Q: What does r²SCAN+rVV10 on rescaled rev-vdW-DF2 geometries give for subsurface interstitial H under the Mo(111) surface (the most weakly bound atom of an adsorbed layer of 9.7 H atoms/nm² (5 per cell), with the others left on the surface, most stable site 2.15 to 4.3 Å deep) (remark: the same calculation in rev-vdW-DF2 missed its lab check on pure metals)?
A: The ΔE relative to on-surface H is 0.94 eV.

Task: estimate the BEEF-vdW on rescaled rev-vdW-DF2 geometries result for subsurface interstitial H under the Ru(10-10) surface (the most weakly bound atom of an adsorbed layer of 10.1 H atoms/nm² (7 per cell), with the others left on the surface, most stable site 2.15 to 4.3 Å deep) (remark: the same calculation in rev-vdW-DF2 missed its lab check on pure metals).
Answer: ΔE relative to on-surface H 0.74 eV